Computed values

Crystal & Space group & System & experiment & Functional & Remark & Result \\
\hline
TaTi$_3$C$_2$Si$_2$ & Pmm2, no. 25 & at 3 GPa & - & GGA-PBEsol & doubtful: the average over energy may be far from the value at the Fermi level itself, and can even change the other way & DOS near E$_F$ (about ±0.2 eV) 0.547 states/eV per atom \\
CdHg4Se2Te3 & C2/m & at 1.5 GPa & - & r²SCAN & - & DOS near E$_F$ (about ±0.2 eV) 0.427 states/eV per atom \\
Pt$_2$Si$_3$ & P6$_3$/mmc, no. 194 & at 4 GPa & - & GGA-PBEsol & - & DOS near E$_F$ (about ±0.2 eV) 0.277 states/eV per atom \\
Hf$_2$Ni$_3$Si$_4$ & P-3m1, no. 164 & - & - & r²SCAN & - & DOS near E$_F$ (about ±0.2 eV) 0.320 states/eV per atom \\
MnCo$_2$Sn & Fm-3m, no. 225 & ε = +3% along [110], all other strain components zero & unstrained MnCo2Sn (L2_1, Fm-3m): ordered moment 4 μB (for Mn) & GGA-PBEsol & - & DOS near E$_F$ (about ±0.2 eV) 0.351 states/eV per atom; mean carrier speed at the Fermi energy 5.130 10⁵ m/s; spin polarization near the Fermi level 75.21 %; highest spin moment of any atom 3.170 Bohr magnetons; magnetocrystalline anisotropy K per atom (K > 0 for an easy axis) 0.010 meV/atom; magnetocrystalline anisotropy constant K (K > 0 for an easy axis) 0.117 MJ/m³ \\
CaCu$_3$O$_4$ & Cmmm, no. 65 & - & - & GGA-PBEsol & - & DOS near E$_F$ (about ±0.2 eV) 0.319 states/eV per atom; spin polarization near the Fermi level 0.08 %; highest spin moment of any atom 0.143 Bohr magnetons \\
Rh$_7$Zn & Fm-3m, no. 225 & - & - & v2-sregTM & doubtful & DOS near E$_F$ (about ±0.2 eV) 1.165 states/eV per atom \\
Fe$_7$Pd$_2$ & P-3m1, no. 164 & cell parameters taken from Fe$_7$Co$_2$ & - & GGA-PBEsol & - & DOS near E$_F$ (about ±0.2 eV) 1.229 states/eV per atom; spin polarization near the Fermi level -30.51 %; highest spin moment of any atom 2.578 Bohr magnetons; magnetocrystalline anisotropy K per atom (K > 0 for an easy axis) -0.068 meV/atom; magnetocrystalline anisotropy constant K (K > 0 for an easy axis) -0.987 MJ/m³; orbital part of the moment on the most strongly magnetic element 0.041 Bohr magnetons \\
HfMnIrRh & F-43m, no. 216 & - & - & LDA & - & DOS near E$_F$ (about ±0.2 eV) 0.365 states/eV per atom; mean carrier speed at the Fermi energy 3.837 10⁵ m/s; spin polarization near the Fermi level -42.93 %; highest spin moment of any atom 3.756 Bohr magnetons \\
Ti$_6$CSb & R-3, no. 148 & - & - & r²SCAN & - & DOS near E$_F$ (about ±0.2 eV) 0.579 states/eV per atom \\
Sc2CoSnGe & C2/m & - & - & r2SCAN+rVV10 & - & DOS near E$_F$ (about ±0.2 eV) 0.530 states/eV per atom \\
VSiP & P4/nmm, no. 129 & - & - & GGA-PBEsol & - & DOS near E$_F$ (about ±0.2 eV) 0.209 states/eV per atom; arithmetic mean of the Voigt and Reuss shear moduli 129.7 GPa; aggregate Young's modulus Y (VRH) 313.3 GPa; elastic stiffness coefficient c$_{11}$ 355.3 GPa; elastic stiffness coefficient c$_{12}$ 109.5 GPa; elastic stiffness coefficient c$_{13}$ 61.74 GPa \\
Ca$_6$Ga$_2$O & Fm-3m, no. 225 & - & - & vdW-DF3-opt1 & - & DOS near E$_F$ (about ±0.2 eV) 1.110 states/eV per atom \\
Mn2FeNi3 & P4/mmm & - & - & GGA-PBEsol & - & DOS near E$_F$ (about ±0.2 eV) 1.205 states/eV per atom; spin polarization near the Fermi level 31.84 %; highest spin moment of any atom 2.441 Bohr magnetons; magnetocrystalline anisotropy K per atom (K > 0 for an easy axis) 0.017 meV/atom; magnetocrystalline anisotropy constant K (K > 0 for an easy axis) 0.263 MJ/m³; orbital part of the moment on the most strongly magnetic element 0.053 Bohr magnetons \\
RuPt$_2$Ni$_2$Ga$_5$ & P4mm, no. 99 & cell parameters taken from RuPt$_2$Ni$_2$Al$_5$ & - & TM & - & DOS near E$_F$ (about ±0.2 eV) 0.376 states/eV per atom \\
Au$_4$Ag$_2$Li$_3$ & C2/m, no. 12 & - & - & WC & - & DOS near E$_F$ (about ±0.2 eV) 0.246 states/eV per atom \\
PtCo$_2$CuRuAl$_5$ & Cm, no. 8 & under uniaxial strain of +3% in the [010] direction & - & GGA-PBEsol & - & DOS near E$_F$ (about ±0.2 eV) 0.634 states/eV per atom; strain energy 7.931 meV/atom; axial stress under uniaxial loading (tensile positive) 6.212 GPa \\
Zr$_3$NbAl$_2$N$_2$ & P3m1, no. 156 & - & - & rSCAN & - & DOS near E$_F$ (about ±0.2 eV) 0.454 states/eV per atom \\
Sn$_2$SiGe$_2$ & R3m, no. 160 & (0001)-plane biaxial strain: +2.4%, cell clamped out of plane & - & r²SCAN & - & DOS near E$_F$ (about ±0.2 eV) 0.063 states/eV per atom; strain energy 12.41 meV/atom; avg. in-plane stress (+ = tension) 3.048 GPa \\
V5Se4 & I4/m & at 12 GPa & - & OFR2 & - & DOS near E$_F$ (about ±0.2 eV) 0.634 states/eV per atom \\
ZrVS$_4$ & P-3m1, no. 164 & - & - & LDA & - & DOS near E$_F$ (about ±0.2 eV) 0.355 states/eV per atom; spin polarization near the Fermi level 39.73 %; highest spin moment of any atom 0.835 Bohr magnetons; magnetocrystalline anisotropy K per atom (K > 0 for an easy axis) -0.003 meV/atom; magnetocrystalline anisotropy constant K (K > 0 for an easy axis) -0.022 MJ/m³; orbital part of the moment on the most strongly magnetic element -0.008 Bohr magnetons \\
TiMoAs$_2$ & Pmc2$_1$, no. 26 & - & - & BLYP & - & DOS near E$_F$ (about ±0.2 eV) 0.444 states/eV per atom \\
HfNiGe2 & Pmn21 & +1.5% biaxial strain in the (100) plane & - & r²SCAN & - & DOS near E$_F$ (about ±0.2 eV) 0.394 states/eV per atom; strain energy 3.839 meV/atom; avg. in-plane stress (+ = tension) 2.659 GPa \\
CrCo$_2$Ge & Fm-3m, no. 225 & -1.5% biaxial strain parallel to (110) & - & MVS & - & DOS near E$_F$ (about ±0.2 eV) 0.627 states/eV per atom; mean carrier speed at the Fermi energy 1.841 10⁵ m/s; spin polarization near the Fermi level 75.78 %; highest spin moment of any atom 2.343 Bohr magnetons \\